| compound | space group | system | functional | mean atomic volume [A^3/atom] |
|---|---|---|---|---|
| RuNi3Rh3Al | R3m | - | DFT (r2SCAN) | 12.5 |
| Co4Pt5Zn | P4/mmm, tetragonal | - | DFT (PBEsol) | 13.1 |
| Pt4ZnO8 | R-3m, rhombohedral | - | DFT (r2SCAN) | 13.0 |
| Cd2Zn3Te5 | I-4m2, tetragonal | - | DFT (r2SCAN) | 31.1 |
| C5FeSe5 | C2/c, monoclinic | - | r²SCAN+rVV10 | 24.6 |
| W4Se5Te3 | P3m1, trigonal | (0001) biaxial strain, ε = +1% | rev-vdW-DF2 | 22.7 |
| Sb7PS12 | Pm | - | r²SCAN+D3(BJ) | 24.0 |
| Ba2PrRuO6 | P4/mmm, tetragonal | +4.5% axial strain in the [100] direction | MACE-MPA-0 (machine-learned potential) | 16.7 |